FeInO$_2$Cl$_2$, ultrathin sheet by PBE (remark: doubtful) => E$_{vac}$ − E$_{CBM}$ 6.67 eV
Al2SeS, sheet, -0.75% biaxial strain in its plane by r2SCAN => E$_{vac}$ − E$_{CBM}$ 3.97 eV
Mo$_2$S$_3$Te, ultrathin sheet, biaxial strain ε$_∥$ = -1.5% by HSE06@PBE => E$_{vac}$ − E$_{CBM}$ 3.48 eV
GeS, ultrathin sheet, uniaxially strained in-plane by +1.6%, normal to a shortest lattice vector by PBEsol => E$_{vac}$ − E$_{CBM}$ 3.39 eV
TiS$_3$, ultrathin sheet by PBEsol => E$_{vac}$ − E$_{CBM}$ 5.15 eV
WMoO6, sheet, +1.5% biaxial strain in its plane by LDA (remark: doubtful) => E$_{vac}$ − E$_{CBM}$ 7.35 eV
WMoS$_4$, ultrathin sheet by PBEsol+SOC => E$_{vac}$ − E$_{CBM}$ 4.03 eV
Ga$_2$SeS, ultrathin sheet, uniaxial strain of +2% parallel to the shortest primitive vector by HSE06 (remark: doubtful) => E$_{vac}$ − E$_{CBM}$ 3.65 eV